compound; case; theory; remark; peak cross-section of the O K-edge absorption (1st of 3 peaks) [Mb]; peak cross-section of the O K-edge absorption (2nd of 3 peaks) [Mb]; peak cross-section of the O K-edge absorption (3rd of 3 peaks) [Mb]
amorphous InGaZnO4 of low density (5.53 g/cm³); O atom (neighbours Zn at 1.89 Å (which has 4 O), Zn at 1.91 Å (4 O), In at 2.13 Å (6 O)), defect-free, quenched sample 8, 1 eV broadening, energy scale calibrated to ZnO's measured peak; LAK with a full core hole on r2SCAN geometries; "not checked against measurements; a learned potential made the glass"; 0.91; 0.84; 0.66